DFT results

compound & system & functional & remark & energy of the transition state less that on the clean surface, both relative to the gas [eV] \\
\hline
reaction Ru(PhEt)(chd)* → Ru(cyclo[C(CHCH3)CHCHCHCHCH])(chd)* + H* on Ru(0001) precovered with 7.5 CO per nm² & 1.59 nm² cell, PhEt: ethylbenzene, chd: 1,3-cyclohexadiene & RPBE//rev-vdW-DF2 & the barrier may be too high, as the path starts above the reactants' lowest state & 1.94 \\